Ti on B's site in free-standing monolayer h-BN was studied in HSE06 (remark: such values missed their lab check), where its trap level Et − Ev (0/+) equals 1.50 eV, its position of the +1/0 defect transition level relative to E_vac equals -5.07 eV, its trap level Et − Ev (-/0) equals 5.01 eV and its position of the 0/-1 defect transition level relative to E_vac equals -1.55 eV.
The reaction butanal → C4H7O* + H* (by C-H scission) on clean Mo(110) surface (1.12 nm² cell) was studied in r2SCAN+rVV10 (remark: this method missed its lab check on barriers), where its transition-state energy relative to the adsorbed state equals 0.28 eV and its ETS − E(separated reactants) equals -2.32 eV.
Within r2SCAN+rVV10, a free-standing (-101) slab of monoclinic (P21/c) HfO2 with 8 cation layers (with 1 NH3 taken up on each face per 35 Å² cell) (remark: the same calculation in HSE06 missed its lab check; sensitive to the arrangement of H; the k-mesh can miss a band edge) is found to have an ionisation energy from the bulk band edge (face with the higher vacuum level) of 6.39 eV and a bulk-referenced ionization potential on the side with the lower vacuum level of 5.60 eV.
Within rev-vdW-DF2, the HfSi(210) slab (bulk axes b < c < a) with a layer of C adatoms on its Si-terminated surface (1.07 nm² cell) (remark: the surface itself rearranges) is found to have a surface work function at 0.9 adsorbates/nm² of 4.35 eV, a layer-averaged Bader charge of the adsorbates at a surface density of 0.9 nm⁻² of -2.12 e, a surface work function at 3.7 adsorbates/nm² of 4.43 eV, a layer-averaged Bader charge of the adsorbates at a surface density of 3.7 nm⁻² of -2.25 e, a surface work function at 5.6 adsorbates/nm² of 4.58 eV and a layer-averaged Bader charge of the adsorbates at a surface density of 5.6 nm⁻² of -2.18 e.
the gas-phase reaction Ta(OtBu)5 + H2O → Ta(OH)(OtBu)4 + tBuOH was studied in transition-state theory on PBE0-D3(BJ) (remark: not checked against measurements; the saddle lies below the separated products; the reactants first form a complex; the barrier from the reactants' complex may be much higher), where its common logarithm of the pseudo-unimolecular rate constant in s⁻¹ at 200 °C with the co-reactant at 100 Pa equals 3.7, its common logarithm of the pseudo-unimolecular rate constant in s⁻¹ at 300 °C with the co-reactant at 100 Pa equals 3.4 and its common logarithm of the pseudo-unimolecular rate constant in s⁻¹ at 400 °C with the co-reactant at 100 Pa equals 3.1.
the gas-phase dissociative electron attachment e⁻ + HNEt2 → CH3CHNHCH2CH3⁻ + H (parent molecule: diethylamine) was studied in r2SCAN-D4//ωB97X-D3(BJ) (remark: not checked against measurements), where its thermochemical threshold at 0 K equals 4.12 eV.
Sr-Ti co-doped wurtzite AlN with 8.33% Sr and 8.33% Ti on the cation sites (stress-free, one quasi-random Al40Sr4Ti4N48 cell, single domain) was studied in r2SCAN (remark: not checked against measurements), where its e33 equals 1.43 C m⁻², its e31 equals -0.46 C m⁻², its e15 equals -0.34 C m⁻² and its piezoelectric stress constant e31,f of a clamped thin film equals -0.99 C m⁻².
The point defect Cr_Ga in IGZO in P2/m (Ga and Zn ordered in rows, charge +2, spin 1/2, about Cs symmetry, nucleus: O with 1 Cr at 1.63 Å and 2 Zn at 2.16 Å, 1.63 Å from the atom with the most spin) was studied in HSE06, where its ¹⁷O hyperfine coupling (Axx + Ayy + Azz)/3 equals 7.96 MHz, its ¹⁷O axial hyperfine parameter b with A∥ = a + 2b equals 6.94 MHz, its oxygen-17 quadrupole coupling constant (QCC) equals -1.94 MHz, its EFG asymmetry parameter η equals 0.33, its net spin within the atom's Voronoi cell equals -0.101 electrons and its PAW-sphere s spin population of the atom equals -0.002 electrons.
A C atom (in C2H6Al; bonded to 3 H and Al; one of 2 alike) of reacted AlMe3 (split into C2H6Al (on O) and CH3 (on Al)) on amorphous Al2O3 with 7.2 OH groups/nm² (coverage 0.90 per nm²) was studied in r2SCAN+rVV10 (remark: one small patch, and a learned potential made the glass; the surface is metastable, as it has a lower form; other products may be lower), where its shortest C–H bond length equals 1.09 Å, its C-H bond length (max) equals 1.10 Å, its d_C-Al equals 1.96 Å and its z − z(top heavy atom of the adsorbate-free surface) equals 1.7 Å.
The band of the symmetric Si-C stretch of CH3 bonded to Si (mixed with the motion of the slab's own bonds; 4 modes per cell) on silylated α-cristobalite SiO2(101) (OSiMe3 coverage 2.4 nm⁻², OH coverage 2.4 nm⁻²) (1.6 nm² cell) was studied in PBEsol (remark: not checked against measurements; one of several forms of this termination; less sure, as it couples to atoms that were held), where its IIR per cell (E ⊥ surface) equals 17 km/mol.
The reaction Si-CH3 + HCl → Si-Cl + CH4 of one molecule with one Si-CH3 bond in organosilicate glass (SiCOH) with one methyl group to three Si (modelled as Si30C10O55H30) (at one 1.84 Å bond picked for a low product, with the attacked Si bonded to 3 O and 1 C, and the leaving C to 3 H and 1 Si at angles of 111°, 111° and 111° to the bond) was studied in rev-vdW-DF2 on r2SCAN+rVV10 geometries (remark: not checked against measurements; the glass is a bond-switching model), where its energy of the unreacted molecule adjacent to the bond vs. the isolated molecule and guest-free glass equals -0.43 eV.
Cl on O's site next to a vacancy of O in monoclinic ZrO2 in P21/c (in its lowest form at each charge) was studied in r2SCAN (remark: not checked against measurements), where its relaxation volume (charge state +1, electron reservoir at the VBM) equals 12.3 Å3, its relaxation volume in charge state +1 with the Fermi level at the conduction band minimum equals 12.5 Å3, its slope of defect formation energy vs. (001) biaxial tensile strain, charge state +1, Fermi level at VBM equals -39 meV/% and its dE^f/dε under [100] uniaxial tension, charge state +1, EF = EV equals -79 meV/%.
Within r2SCAN+rVV10, a Cl atom (bonded to Zr; accepting an H bond from N; one of 4 alike) of intact adsorbed ZrCl4 on (0001) face of AlN with three quarters of its outermost aluminum atoms bound to NH2 and the remainder to NH3 (coverage 1.00 per nm²) (remark: the slab has an unscreened polarization field) is found to have a d_Cl-Zr of 2.49 Å, a length of the hydrogen bond accepted from nitrogen, measured between H and the acceptor of 2.26 Å and a z − z(top heavy atom of the adsorbate-free surface) of 2.6 Å.
Within r2SCAN+rVV10, the band of the rock of CH3 bonded to N (mixed with the rock of CH3 bonded to C; the lower in wavenumber of 2 such; 4 modes per cell) at the reacting site after the step O-H* + Hf(NEtMe)4 → O-Hf(NEtMe)3* + HNEtMe on (OH + H)/Si(100)-(2×1) with one pair on every dimer and all pairs oriented alike along the row (1.2 nm² cell) (remark: not checked against measurements; this method's intensities are noisy on Si and Ge, and weak ones by twofold or more; the product may have lower forms) is found to have an IIR per cell (E ⊥ surface) of 2.1 km/mol.
F on O's site in amorphous In-Ga-Zn oxide (In:Ga:Zn = 2:1:1) (charge -1, as a fluoride ion, with two electrons trapped near it, with F bonded to Ga at 1.93 Å, Ga at 1.94 Å, Zn at 2.41 Å) was studied in r2SCAN (remark: a learned potential made the glass), where its maximum harmonic wavenumber ν̃_max of the defect atoms, host held fixed equals 447 cm-1 and its AIM charge q(F) of that atom equals -0.80 e.
the gas-phase dissociative electron attachment e⁻ + Si(OH)(OMe)3 → Si(OH)(OMe)2 + OCH3⁻ was studied in r2SCAN-D4//ωB97X-D3(BJ) (remark: not checked against measurements), where its thermochemical threshold at 0 K equals 3.56 eV.
Within HSE06 on r2SCAN geometries, an In atom (bonded to 5 O; 2.68 Å from the defect) at interstitial H (charge +1; as a hydroxyl; nearest metals Ga at 2.3 Å, Zn at 2.7 Å, In at 2.7 Å, Ga at 2.9 Å and In at 2.9 Å) in a-InGaZnO (In:Ga:Zn = 1:3:2) (remark: such values missed their lab check, which had only other elements; a learned potential made the glass) is found to have a C_Q(¹¹⁵In) of 315 MHz.
Within r2SCAN, an H atom in an interstitial site at the Σ9 (221) symmetric tilt grain boundary with tilt axis [1-10] in CsCl-type RuAl (one solute atom per 0.80 nm²) (remark: not checked against measurements) is found to have a change in ideal work of separation per segregant atom, Rice-Wang thermodynamic model, segregant remaining at its as-fractured site (negative if embrittling) of -0.54 eV, a change in work of separation per unit area (solute left in its as-cleaved position) of -0.11 J/m² and an EFS^seg (interstitial site in bulk RuAl, solute unmoved by the cleavage, negative = binding) of -0.99 eV.
Within transition-state theory with Eckart tunneling on ωB97M-V//ωB97X-D3(BJ) (ωB97X-V for some structures), the gas-phase reaction MoOF4 + B(OH)(OSiH3)2 → Mo(OB(OSiH3)2)(OH)F4 (second reactant: a molecular model of boron's hydroxyl; surface modeled: silica) (remark: not checked against measurements) is found to have a log10 of the ratio of reaction rate to collision rate at 100 °C in the high-pressure limit of -21.6, a log10 of the ratio of reaction rate to collision rate at 200 °C in the high-pressure limit of -18.4, a log10 of the ratio of reaction rate to collision rate at 300 °C in the high-pressure limit of -16.3 and a log10 of the ratio of reaction rate to collision rate at 400 °C in the high-pressure limit of -14.8.
Within transition-state theory on optB88-vdW//r2SCAN+rVV10, the reaction [C6H4N3]* + MoCl5 → Cl* + [C6H4N3]MoCl4* at a full inhibitor layer of benzotriazole (bound by benzotriazole → C6H4N3* + ½ H2; 5.0 per nm²) on bare TiN(100) (1.78 nm² cell, gas at 10 Pa) (remark: not checked against measurements; a structure isn't fully relaxed; from a constrained structure, not a true saddle; its electronic state is in doubt; the adsorbed precursor is ionized, so this holds only at about one per cell; with estimated vibrations) is found to have a log10 of the rate constant from the adsorbed state in s⁻¹ at 400 °C of -39.0.
Within B3LYP-D4/C-PCM with no outer waters, [Sb(C6H4O2)(OH)(H2O)](aq) (seesaw, singlet, ligand bound by 2 phenolic O; ligand, in any protonation state: catecholate) is found to have a shortest bond length from Sb to the ligand's phenolic O of 2.059 Å, a longest bond length from Sb to the ligand's phenolic O of 2.083 Å, a Sb–OH bond length of 2.018 Å and a Sb–Ow bond distance of 2.557 Å.
Within r2SCAN+rVV10, Ru(EtCp)2 adsorbed on bare Ni(111) (coverage 1.20 per nm², intact) (remark: partly dissociated, with a bond stretched by over 18%) is found to have a slab deformation energy of 0.20 eV, a ΔE_def of the adsorbate of 5.85 eV, an interaction term of the adsorption energy, with adsorbate and surface in their deformed geometries of -7.35 eV and a nonlocal dispersion component of E_ads of -1.43 eV.
an interstitial Bi impurity in carbon-doped silicon oxide (SiCOH) with 2 CH3 per 3 Si (mean over cells' lowest sites) was studied in r2SCAN (remark: not checked against measurements; the glass is a bond-switching model), where its trap level Et − Ev (+/2+) equals 0.79 eV, its trap level Et − Ev (0/+) equals 2.64 eV and its trap level Et − Ev (-/0) equals 4.89 eV.
Within optB88-vdW//r2SCAN+rVV10, HfCl4 adsorbed on a full inhibitor layer of 2,2,6,6-tetramethyl-3,5-heptanedione (enol) (bound by Hthd + NH2* → C11H19O2* + NH3; 1.7 per nm²) on amorphous Si3N4 with 4.3 NH2 and 4.3 NH per nm² (1.16 nm² cell) (remark: not checked against measurements; one patch of a glass that a learned potential made; the slab has a lower form) is found to have an energy of molecular adsorption, with negative values meaning bound of -0.56 eV.
Within RPBE//rev-vdW-DF2, Mo(OH)N* → MoON* + H* on the Mo/N-terminated β-Mo2N(001) surface is found to have a transition-state energy relative to the adsorbed reactant of 1.41 eV.
Within r2SCAN+rVV10, the ligand transfer F* + Al(C2H5)3 → C2H5* + AlF(C2H5)2, which hands C2H5 to a top Zn atom (originally bonded to 4 F and 1 O) on fluorinated wurtzite ZnO(10-10), with 11.9 F per nm² (1.34 nm² cell) (remark: not checked against measurements; a structure isn't fully relaxed; its electronic state is in doubt; the surface is metastable, as it has a lower form) is found to have an adsorption energy before reaction (negative if bound) of -1.41 eV.
tetragonal (P42/nmc) ZrO2 doped with 6.25 at.% Ti (cation basis) (clamped to the polar phase's (001) plane at -1% biaxial strain, in its own lowest orientation, one quasi-random Zr30Ti2O64 cell) was studied in PBEsol (remark: the same calculation in r2SCAN+rVV10 missed its lab check), where its mean static k value at fixed strain equals 50.7, its strain-clamped static relative permittivity normal to the film, fourfold axis perpendicular to the film normal equals 69.9, its lowest principal static dielectric constant at constant strain equals 20.0, its intermediate principal static dielectric constant at constant strain equals 58.6 and its largest eigenvalue of the static dielectric tensor at fixed strain equals 73.4.
Within HSE06 on r2SCAN geometries, an O atom (bonded to 1 Ga and 2 Zn at 1.84 to 1.97 Å) in a-InGaZnO (In:Ga:Zn = 1:2:1) (defect-free, quenched sample 2) (remark: such values missed their lab check; a learned potential made the glass) is found to have a C_Q(¹⁷O) of 5.28 MHz.
Within HSE06 on r2SCAN geometries, a Zn atom (bonded to 4 O; 2.73 Å from the defect) at an O vacancy (charge +2; the missing O was bonded to 1 Ga and 3 Zn; nearest metals Ga at 1.8 Å, Zn at 2.0 Å, Zn at 2.2 Å, Zn at 2.7 Å and In at 3.6 Å) in a-InGaZnO (In:Ga:Zn = 2:1:2) (remark: such values missed their lab check; a learned potential made the glass) is found to have a C_Q (e²qQ/h) of ⁶⁷Zn of -21.8 MHz.
the 2×1-reconstructed Si0.5Ge0.5(100) surface, one H per dimer atom, after 1.6 H per square nanometre are replaced by Br (1.23 nm² cell) was studied in r2SCAN+rVV10 (remark: one random arrangement of the alloy; this method missed its lab check on level shifts), where its valence band edge of the slab, referenced to the vacuum level equals -5.40 eV and its LUMO energy of the slab with respect to the vacuum level equals -3.98 eV.
Vacancy-assisted aluminum migration in tantalum hemicarbide in P-3m1 (on Ta's site, paired with a vacancy of Ta) was studied in optB86b-vdW on r2SCAN geometries (remark: not checked against measurements), where its solute–vacancy binding energy (positive = attractive) equals 0.58 eV.
Vacancy-assisted copper migration in titanium silicocarbide in P63/mmc (on Si's site, paired with a vacancy of Si) was studied in r2SCAN (remark: this method missed its lab check), where its extrinsic diffusion activation energy (fixed vacancy concentration) equals 0.76 eV.